First-principles data

Pnma CaZrO3(100) on Cmc21 Bi2GeO5(110) was studied in r2SCAN+rVV10 with HSE06 band edges (remark: this method missed its lab check), where its CBM of CaZrO$_{3}$ relative to Bi$_{2}$GeO$_{5}$ equals 1.50 eV.